RbBeF3 (#19), neutral H interstitial defect, cell size N_atoms = 40 by r2SCAN => net spin moment of the cell 1 μB
α-nickel(II) molybdate, Ir substitutional on Mo (site 2 of 2), 1 out of 4 by r2SCAN (remark: doubtful) => net spin moment of the cell 11 μB
Hf4S2Se5Te (Pm), neutral Se vacancy (site 2 of 5), 48-atom cell by r2SCAN+D3(BJ) (remark: doubtful: the moment doesn't fit the electron count, so bands are partly filled on this k-mesh) => net spin moment of the cell 0.509 μB, largest spin moment on one atom 0.055 μB
GeSi3 (Pmm2), neutral Si vacancy (next to 1 Ge and 3 Si), 32-atom cell by PBEsol (remark: doubtful) => net spin moment of the cell 0.289 μB, largest spin moment on one atom 0.040 μB
Sr4BiTe2Br (#139), Se substitutional on Br, 1 out of 4 by N12 (remark: doubtful) => net spin moment of the cell 0.163 μB, largest spin moment on one atom 0.034 μB
Ag3TeSe3Br (#160), Sb substitutional on Se, 1 out of 12 by LAK => net spin moment of the cell 1 μB, largest spin moment on one atom 0.284 μB
CoS2O6F2 (P-3), neutral F vacancy, 33-atom cell by LDA+U => net spin moment of the cell 10 μB, largest spin moment on one atom 2.740 μB
stannous iodide (SnI2) (#12), Te substitutional on I (site 2 of 3), 1 out of 18 by r2SCAN+rVV10 => net spin moment of the cell 0.957 μB, largest spin moment on one atom 0.264 μB
Ce5Si3 (I4/mcm), neutral Si vacancy (9-fold site), 32-atom cell by r2SCAN => net spin moment of the cell 22.31 μB, largest spin moment on one atom 1.094 μB
wurtzite indium monoarsenide (#186), Cr substitutional on In, 1 out of 18 by vdW-DF2 (remark: doubtful: the moment doesn't fit the electron count, so bands are partly filled on this k-mesh) => net spin moment of the cell 2.75 μB, largest spin moment on one atom 2.790 μB
Zr2PdS4 (#141), neutral Zr-on-Pd antisite defect, cell size N_atoms = 28 by HISS (remark: doubtful) => net spin moment of the cell 0.500 μB, largest spin moment on one atom 0.272 μB
CaMn2NAs (#63), neutral Mn-on-As antisite defect, cell size N_atoms = 30 by GAM (remark: doubtful: the moment doesn't fit the electron count, so bands are partly filled on this k-mesh) => net spin moment of the cell 5.533 μB, largest spin moment on one atom 3.825 μB